Calculated properties

When MnNaF$_{4}$ (P2$_{1}$/c, monoclinic) (ion: F, by: vacancy, directions: 3) is calculated with r2SCAN (on a learned potential's structures, which DFT didn't relax again where its forces were small, with any size correction from that potential's own relaxations), the activation barrier for fluorine vacancy migration in three dimensions is 1.372 eV.